DFT results

Formula, Space group, System, Theory, Result
NbIr3, #221, -, r²SCAN, formation enthalpy -0.68 eV/atom
Ba6WH6O6(0001) slab, #148, against: Si, "band alignment (HSE06, as a correction to r²SCAN+rVV10)", "electron barrier height Φe from Si at the most stable surface calculated with HSE06 2.25 eV; VBO relative to Si (HSE06, lowest-energy facet, positive for a VBM below that of Si) -0.24 eV; minimum band offset relative to silicon (HSE06) -0.24 eV"
SrIr2P2, P3221, (10-12) surface, r²SCAN, surface energy γ 1.34 J m⁻²
CsBa3(CN2)(N3)F4, #18, -, r²SCAN+rVV10, incompressibility 44 GPa